DFT results

Within r²SCAN+rVV10, LaSn₂S₄ (Cmcm, orthorhombic) is found to have an energy of formation of -1.14 eV/atom.

Within DFT (r2SCAN), CaCo₂In₃ (Cmcm, orthorhombic) is found to have an electrons per atom (filled shells, Co 3d) of 7.8, a band centre from the Fermi level (filled shells, Co 3d) of -2.24 eV, an electrons per atom (filled shells, In 5s) of 1.3, a band centre from the Fermi level (filled shells, In 5s) of -5.73 eV, an electrons per atom (filled shells, In 5p) of 2.4 and a band centre from the Fermi level (filled shells, In 5p) of -3.12 eV.